Calculated properties

compound	space group	functional	remark	result
C4H10NO5Re	Pca2_1, orthorhombic	DFT (r2SCAN)	-	calculated smallest direct gap 4.161 eV
Nb5Al2C2N	R-3m, rhombohedral	PET-OMat-S (machine-learned potential)	without LO-TO splitting	maximum zone-center phonon frequency (no LO-TO splitting) 624 cm^-1
SrHfSb	I4/mmm, tetragonal	DFT (r2SCAN)	-	E_f -0.69 eV atom⁻¹
SrLaScO4	I4mm, tetragonal	DFT (PBEsol)	doubtful: two programs disagree under PBEsol	mh* (harmonic average over directions) 1.707 mₑ